Computed values

r2SCAN+rVV10 run on freestanding ZrO2 membrane with (001) faces and 7 cation layers, derived from the polar oIII polymorph (Pca2_1), uncapped clean surfaces, c-axis polar, sides named for the polarization inherited from the bulk on cutting (remark: this method missed its lab check; the film left that phase as it relaxed, and what it became depends on the search) finished: Δd_1,2/d_bulk (cation layers counted from the positive-polarization face) = 7.3 %, Δd_2,3/d_bulk (cation layers counted from the positive-polarization face) = 4.2 %, Δd_3,4/d_bulk (cation layers counted from the positive-polarization face) = 4.5 %, Δd_4,5/d_bulk (cation layers counted from the positive-polarization face) = 4.3 %, Δd_5,6/d_bulk (cation layers counted from the positive-polarization face) = 4.4 %, Δd_6,7/d_bulk (cation layers counted from the positive-polarization face) = 4.7 %
r2SCAN+rVV10 run on free-standing (011) slab of nonpolar orthorhombic (Pbcn) Hf0.5Zr0.5O2 with 5 cation layers, Miller indices referred to a 4.9 × 5.7 × 5.2 Å cell, alternating Hf and Zr planes, clean surface (remark: this method missed its lab check; it may have no barrier to the lower form; only metastable) finished: deviation of the cation interplanar spacing d_1,2 from its bulk value (planes indexed from the higher-vacuum-level surface) = -7.5 %, deviation of the cation interplanar spacing d_2,3 from its bulk value (planes indexed from the higher-vacuum-level surface) = 0.0 %, deviation of the cation interplanar spacing d_3,4 from its bulk value (planes indexed from the higher-vacuum-level surface) = 2.2 %, deviation of the cation interplanar spacing d_4,5 from its bulk value (planes indexed from the higher-vacuum-level surface) = -9.5 %
r2SCAN+rVV10 run on freestanding (111)-oriented film of cubic HfO2 (P-43m, 2 cation layers thick), zero adsorbate coverage (remark: this method missed its lab check; the film left that phase as it relaxed, and what it became depends on the search) finished: relative change in interlayer spacing from the bulk value for cation layers 1 and 2 (layer 1 at the surface, mean of the two faces) = -3.7 %